{"compound": "glassy Si4O5N2", "system": "one HF molecule, at the transition state in the bottleneck of one simulation cell, centered 1.86 Å from the nearest atom of the unperturbed glass, shortest contact H···O 1.43 Å", "method": "r²SCAN+rVV10", "remark": "a learned potential made the glass; for the intact gas, which may also react with the glass; the gas reacts beyond the saddle", "Bader charge of the molecule [e]": -0.07, "bond length in the molecule [Å]": 0.973, "largest displacement of an atom of the glass [Å]": 0.60, "strain energy of the glass [eV]": 0.47}
{"compound": "amorphous SiO2 of ordinary density, built by bond switching", "system": "one CO molecule, at one cell's bottleneck, in a ring of 7 Si and 7 O atoms, centred 2.36 Å from the nearest atom of the undisturbed glass, closest contact C to O 2.57 Å, at the transition state", "method": "r²SCAN+rVV10", "remark": "the glass is a bond-switching model", "Bader charge of the molecule [e]": -0.02, "bond length in the molecule [Å]": 1.140, "largest displacement of an atom of the glass [Å]": 0.17, "strain energy of the glass [eV]": 0.13}
{"compound": "methyl-terminated OSG (SiCOH) with Me/Si ≈ 0.67 (Si27C18O45H54 cell)", "system": "one Cl2 molecule, solute at rest in its lowest-energy site in one amorphous cell, centred 2.29 Å from the nearest atom of the solute-free host, minimum solute–host separation r(Cl–O) = 2.71 Å", "method": "r²SCAN+rVV10", "remark": "the glass is a bond-switching model; for the intact gas, which may also react with the glass", "Bader charge of the molecule [e]": -0.03, "bond length in the molecule [Å]": 1.998, "largest displacement of an atom of the glass [Å]": 0.78, "strain energy of the glass [eV]": 0.07}